DFT results

compound  space group  case  method  remark  result
(100) Cu7Al3 surface  No. 12  6.4 Å film  r2SCAN+D4  -  specific surface energy 2.01 J m-2
Ba3Ta2O8  No. 166  point defect Ti_Ta, 1 in 4  hybrid DFT (HSE06)  doubtful: it includes the strain energy of another functional's geometry  substitution energy E_sub 2.90 eV
InAl4PAs4  Imm2  Ga substituting for Al (site 2 of 4), 1 in 20  DFT (PBEsol)  -  substitution energy E_sub 0.27 eV
(110) TiAu3Zn2 surface  No. 123  10.8 Å film  DFT-LDA  -  total magnetic moment per atom 0.10 μ_B/atom
(001) BaRhIn2 surface  No. 63  8.0 Å film  DFT (PBEsol)  -  WF 3.67 eV
Na3Ba3Sb2Bi  No. 189  -  DFT (r2SCAN)  -  electron band mass 0.24 m_e
(001) Sc2MoO6 surface  No. 136  9.3 Å film  SCAN+rVV10  doubtful: it includes the strain energy of another functional's geometry  specific surface energy 1.58 J m-2
Sr2SbBr  No. 166  point defect Sn_Sb, 1 in 7  MS2  -  net μ_spin per cell 1 μ_B; largest atomic spin magnetic moment 0.284 μ_B
Ga5P4Sb  Cm  neutral Sb-on-Ga antisite (site 4 of 5), 30-atom cell  DFT (r2SCAN)  -  calculated largest eigenvalue gap in the neighborhood of the Fermi level 0.516 eV; calculated E_gap (HOMO-LUMO) 0.516 eV
NbGe2  P6422  (0001) surface, 9.0 Å film  r2SCAN+SOC  -  density of electronic states g(E) within roughly 0.2 eV on either side of the Fermi level 0.785 states/eV per atom
SrIrZnO5  C2/c  -  optB88-vdW  -  density of electronic states g(E) within roughly 0.4 eV on either side of the Fermi level 0.613 states/eV per atom; spin polarization near E_F -5.16 %; largest atomic spin magnetic moment 0.701 μ_B
InSeS  No. 14  point defect Hg_In, 1 in 8  hybrid DFT (HSE06)  doubtful: it includes the strain energy of another functional's geometry  substitution energy E_sub 2.26 eV
Mg5In  Amm2  -  r2SCAN+SOC  -  density of electronic states g(E) within roughly 0.2 eV on either side of the Fermi level 0.369 states/eV per atom
(11-20) LaIrAs2 surface  No. 166  4.1 Å film  optB88-vdW  -  WF 3.65 eV
FeZn2Al6  P31m  Cd substituting for Zn, 1 in 12  HSEsol  -  density of electronic states g(E) within roughly 0.4 eV on either side of the Fermi level 0.298 states/eV per atom
Cu2ZnGaTe4  No. 121  point defect Mn_Cu, 1 in 8  DFT (PBEsol)  -  density of electronic states g(E) within roughly 0.4 eV on either side of the Fermi level 0.358 states/eV per atom; spin polarization near E_F 10.48 %; net μ_spin per cell 4.472 μ_B; largest atomic spin magnetic moment 4.044 μ_B
HfGe2Si3N8  No. 166  point defect In_Si, 1 in 6  DFT (r2SCAN)  -  unit-cell parameter a 5.842 angstrom; lattice constant c 14.40 angstrom; average of the 6 shortest interatomic distances from the doping site 2.150 angstrom; relative variation of the volume per atom 4.497 %
BaTaNO2  No. 74  -  hybrid DFT (HSE06)  -  median photon energy hν for optical transitions 7.186 eV
Sc2S2BrI  No. 25  -  rVV10  -  incompressibility 28 GPa
Zr3Ru4Ga  No. 166  neutral point defect v_Zr (14-fold site), 32-atom cell, from the pure elements  DFT (r2SCAN)  -  energy of formation 5.00 eV
Ga2Al10SiAs5Sb6  P3m1  middle pair  hybrid DFT (HSE06)  -  calculated largest eigenvalue gap in the neighborhood of the Fermi level 1.012 eV; calculated E_gap (HOMO-LUMO) 0.000 eV
(010) In6AsSb5 surface  No. 38  8.9 Å film  DFT (r2SCAN)  -  WF 4.42 eV
Hf2SiGeO8  No. 119  -  optB88-vdW  -  formation energy -3.14 eV per atom
(110) NiCu2Al3 surface  No. 123  10.4 Å film  vdW-DF3-opt1  -  WF 4.73 eV